Calculated properties

[HSE06 with spin–orbit coupling] AgCuAl2Se4 [I-42m]: S_undoped(900 K) = -673 uV/K
[r²SCAN with spin–orbit coupling] Li3SmBi2 [P-3m1] (remark: The undoped crystal's own electrons and holes change the coefficient by 10 μV/K or more up to 10²⁰ per cm³ at 300 K, up to 10²⁰ at 600 K and up to 10²⁰ at 900 K, and the second set's often at heavier doping and lower temperature too. Those values, of which some even have their sign reversed, hang on the overlap, and on giving electrons and holes the same relaxation time. r2SCAN can close a real gap. In the DFT code and without spin-orbit coupling, HSE06 gives these bands no gap): S_undoped(300 K) = -14 uV/K, S_undoped(600 K) = -22 uV/K, S_undoped(900 K) = -23 uV/K